Computed values

underdense amorphous InGaZnO4 of density 5.24 g/cm³, Zn atom (bonded to 4 O at 1.91 to 2.03 Å), no defects, quench #2 / r2SCAN with semicore states (remark: such values missed their lab check; a learned potential made the glass) / ⁶⁷Zn quadrupolar coupling constant C_Q 20.9 MHz